Compound & Space group & Theory & Remark & Energy relative to the composition-weighted average of ScNbSi and ScVSi in their P4/nmm forms [meV atom⁻¹] \\
\hline
Sc4Nb3VSi4 & I-42m & PBEsol & doubtful: the cell and its end members may not have kept one structure & 7.167 \\
tetragonal scandium niobium vanadium silicide Sc2NbVSi2 & P-4m2, No. 115 & PBEsol+SOC & doubtful: it includes the strain energy of another functional's geometry & 0.451 \\